Computed values

Task: estimate the GGA-PBEsol result for the Mo-Cu-Ni compound MoCuNi2 [I-4m2].
Answer: minimum optical phonon frequency ω_min at the Γ point (imaginary modes negative) 188.6 cm⁻¹, basal-plane resistivity due to electron-phonon scattering at 300 K 26.22 μΩ-cm, phonon-limited resistivity along the c axis at 300 K 136.2 μΩ-cm, EPC constant λ 0.370 and electron MFP at 300 K 2.933 nm

Task: estimate the GGA-PBEsol result for TaVMo2 [Cmmm].
Answer: minimum optical phonon frequency ω_min at the Γ point (imaginary modes negative) 104.5 cm⁻¹, EPC constant λ 0.347 and electron MFP at 300 K 10.47 nm

Task: estimate the HSE06 hybrid DFT result for Ti3NbC4 (titanium niobium carbide) [R-3m].
Answer: minimum optical phonon frequency ω_min at the Γ point (imaginary modes negative) 135.8 cm⁻¹

Task: estimate the GGA-PBEsol result for ordered AgInSe0.5S1.5 [C2] (+1.5% biaxial strain in the (001) plane, other dimensions held).
Answer: minimum optical phonon frequency ω_min at the Γ point (imaginary modes negative) 33.84 cm⁻¹